First-principles data

HSE06 run on α-Al2O3 [R-3c], interstitial Ni, net spin 1 μB at charge -1 and 0 μB at charge -2 (remark: one charge is never the lowest (negative U)) finished: transition level ε(-1/-2) measured from the VBM = 6.80 eV, transition level ε(-1/-2) measured down from the CBM = 1.32 eV
HSE06 ΔSCF on r2SCAN+rVV10 geometries run on amorphous SiO2 with 4.1 OH per nm², N atom (bonded to O and Si of the surface; accepting an H bond from O) of adsorbed atomic N, coverage 0.69 per nm² (remark: its lab check passed, but had no case like this; one small patch, and a learned potential made the glass; the surface is metastable, as it has a lower form; a bond of the surface opens; less sure, as electrons probably drifted into a level that the hole pulls down; about the mean of a spin-split line) finished: EB(N 1s) (adsorbate-free surface E_vac = 0, calibrated to one experimental line) = 406.06 eV
HSE06 ΔSCF on r2SCAN+rVV10 geometries run on clean bixbyite In2O3(111) surface, Cl atom (bonded to 2 In of the surface) of reacted Cl2 (split into Cl (on O) and Cl (on In)), adsorbed at a surface density of 0.56 × 10¹⁴ per cm² (remark: not checked against measurements; other products may be lower) finished: Cl 2p3/2 binding energy minus that of Cl bonded to Cl in gaseous Cl2 = -4.39 eV
rev-vdW-DF2 run on H2O_ads + O_ads → 2 OH_ads on the (100) surface of iridium finished: length of the breaking O-H bond in the transition state = 1.22 Å, hydrogen-oxygen distance in the activated complex (bond being formed) = 1.22 Å, modulus of the imaginary harmonic frequency of the transition structure on a rigid slab = 901 cm-1, net Bader charge of the adsorbate at the transition state = -0.78 e, ZPE correction to Ea,fwd = -0.09 eV
r²SCAN run on amorphous InGaO_x (In/Ga = 1/1), O atom (bonded to 2 In and 1 Ga; 2.94 Å from the defect) at an O vacancy (charge 0; the missing O was bonded to 2 In and 1 Ga; nearest metals Ga at 1.6 Å, In at 2.0 Å, In at 2.3 Å, In at 3.6 Å and In at 3.7 Å) (remark: not checked against measurements; a learned potential made the glass; with the core hole its sign may differ) finished: O 1s XPS binding energy shift (initial-state approximation) referenced to the mean of all O sites in the defect-free film = 0.04 eV, initial-state ΔBE(O 1s) vs. the same atom without the defect = 0.22 eV
HSE06 run on monoclinic HfO2 [P2_1/c, #14], yttrium–titanium defect pair (Y_Hf–Ti_Hf), charge 0, spin 1/2, about C1 symmetry, nucleus: O with 3 Hf at 2.04 to 2.15 Å, 2.69 Å from the atom with the most spin (remark: a lower, rearranged state exists) finished: atomic p spin population ρp (PAW sphere) = 0.028 electrons
ωB97M-V//r2SCAN+rVV10 run on clean zincblende ZnS(110), etch step *ZnBr + HBr(g) → *ZnBr-Br + H (on 1 S), where Br is shared with Zn (HBr splitting its H-Br bond; once the site has reacted with 1 HBr), surface unit cell of 1.22 nm² (remark: not checked against measurements; a higher saddle may lie on the way; the saddle covers only a later part of the step) finished: forward activation energy, relative to the initial state (IS) = 0.41 eV, transition-state energy relative to the separated reactants = -0.49 eV
PBE0-D3(BJ)/SMD//B3LYP-D4 run on Si(OH)3–OSiH3 + H3O⁺(aq) (Si–O acid hydrolysis, SiO2 cluster model), extra explicit waters: 4, etchant: 1 M, mechanism: associative, path: alternative to the lowest found (remark: this method missed its lab check; probably too high, as the hydronium must stay beside the bond) finished: Gibbs free energy barrier at 25 °C (largest rise from the reactants or any preceding minimum) = 89.7 kJ mol⁻¹